Calculated properties

| Crystal | Space group | Case | Theory | Remark | Result |
|---|---|---|---|---|---|
| film of Al (111) on MgI2 (0001) | - | - | r²SCAN+rVV10 | - | smallest cross-interface atomic separation 3.73 Å; interfacial dipole shift 0.272 eV |
| Sc3Si5 on ZnS(110) | - | - | r²SCAN with HSE06 band edges | this method failed a lab check: a barrier's change between two contacts on one III–V crystal; this method failed a lab check: a barrier's change between two nitrides or other such compounds on Si or Ge | n-type Schottky barrier 0.883 eV; p-type Schottky barrier 2.48 eV |
| MgO (100)/Sr4P2O (001) heterostructure | - | - | r²SCAN+rVV10 with HSE06 band edges | - | barrier height for holes going from MgO to Sr4P2O -2.76 eV; barrier height for electrons going from Sr4P2O to MgO 2.02 eV |
| film of ZnO (11-20) on Bi2TeO6 (010), fit 2 | - | - | r²SCAN+rVV10 | - | interfacial work of separation 1.77 J m-2; smallest cross-interface atomic separation 1.93 Å; interfacial dipole shift -1.31 eV |
| film of Cu (110) on FeNi3 (110), fit 3 | - | - | r²SCAN+rVV10 | - | interfacial work of separation 4.89 J m-2; smallest cross-interface atomic separation 2.50 Å; contact potential difference 0.104 eV |
| film of BaNbO3 (110) on BaGeF6 (01-12) | - | - | r²SCAN+rVV10 | this method failed a lab check: work of separation | interfacial work of separation 1.13 J m-2 |
| Fm-3m K2SiF6(111) on Fdd2 PtF4(100) | - | - | r²SCAN+rVV10 | - | interfacial work of separation 0.208 J m-2; smallest cross-interface atomic separation 2.74 Å; interfacial dipole shift -1.09 eV |
| Fm-3m Xe(110) on P212121 GeF2(011) | - | - | r²SCAN+rVV10 with HSE06 band edges | - | barrier height for holes going from Xe to GeF2 -0.669 eV; barrier height for electrons going from GeF2 to Xe 1.16 eV |
| film of cubic HfO2 (110) on Ba3As14 (010) | - | - | r²SCAN+rVV10 | - | interfacial work of separation 0.606 J m-2; smallest cross-interface atomic separation 2.54 Å; interfacial dipole shift -1.48 eV |
| P-6m2 MoC(10-10) on Ia-3d Y3Al5O12(110) | - | - | r²SCAN+rVV10 | - | smallest cross-interface atomic separation 1.30 Å |
| C2/m Ga2O3(100) on P42/ncm AuBr(001) | - | - | r²SCAN+rVV10 | - | interfacial work of separation 0.265 J m-2; smallest cross-interface atomic separation 3.19 Å; interfacial dipole shift 0.277 eV |
| I-42d CuInSe2(101) on P63mc AlN(11-20) | - | - | r²SCAN+rVV10 | - | interfacial work of separation 1.03 J m-2; smallest cross-interface atomic separation 1.88 Å; interfacial dipole shift 0.656 eV |
| Ti9C7 | No. 162 | partner: Ru(0001) | r²SCAN+rVV10 | - | DFT (r2SCAN+rVV10) work of adhesion to the ruthenium (0001) surface 5.66 J m-2; ratio of work of adhesion to work of cohesion for the interface with Ru(0001) (DFT, r2SCAN+rVV10) 0.88 |
| Fm-3m CaF2(110) on Ia-3 La2O3(110) | - | - | r²SCAN+rVV10 | - | interfacial work of separation 1.66 J m-2; smallest cross-interface atomic separation 2.25 Å; interfacial dipole shift 0.719 eV |
| Cd3GeO5 | P21 | carriers: electrons | HSE06 with spin-orbit coupling where it matters | - | CBM effective mass 0.25 m_e |
| film of Mo (110) on tetragonal ZrO2 (001), fit 3 | - | - | r²SCAN+rVV10 | this method failed a lab check: work of separation | interfacial work of separation 2.24 J m-2 |
| film of MgBr2 (0001) on ZnSe (110) | - | - | r²SCAN+rVV10 | - | interfacial work of separation 0.158 J m-2; smallest cross-interface atomic separation 3.51 Å; interfacial dipole shift -0.0811 eV |
| P63/mmc Mg(0001) on P63mc AlN(0001)A | - | - | r²SCAN+rVV10 | - | smallest cross-interface atomic separation 1.97 Å; interfacial dipole shift -1.02 eV |
| single-layer PtTe2/Ti (0001) interface | - | - | r²SCAN+rVV10 with HSE06 band edges | the sheet didn't stay whole; this method failed a lab check: a barrier's change between two contacts, against spectra | n-type Schottky barrier 1.04 eV; p-type Schottky barrier -0.389 eV |
| film of Ni3B (010) on BeTe (110) | - | - | r²SCAN+rVV10 | this method failed a lab check: work of separation | interfacial work of separation 2.28 J m-2 |
| film of Ti (10-10) on BAs (110), fit 3 | - | - | r²SCAN+rVV10 | this method failed a lab check: work of separation | interfacial work of separation 3.47 J m-2 |
| LaFeO3 (100)/rhombohedral BaTiO3 (11-20) heterostructure | - | - | r²SCAN+rVV10 with HSE06 band edges | - | barrier height for holes going from LaFeO3 to BaTiO3 0.796 eV; barrier height for electrons going from BaTiO3 to LaFeO3 0.787 eV |
| film of trigonal La2O3 (01-11) on TaON (100) | - | - | r²SCAN+rVV10 | - | interfacial work of separation 1.85 J m-2; smallest cross-interface atomic separation 1.86 Å; interfacial dipole shift -2.09 eV |
| ZrNi3Be2 | Cmmm | (100) surface, no spin | LDA | - | surface energy 2.65 J m-2 |